First-principles data

crystal	symmetry	functional	remark	alloy formation enthalpy from the P4/mmm parent compounds SrMo₂Si₂C and SrMo₂Ge₂C [meV atom⁻¹]
ordered SrMo₂Si₁.₅Ge₀.₅C	I4mm	vdW-DF-cx	doubtful: it includes the strain energy of another functional's geometry	-0.871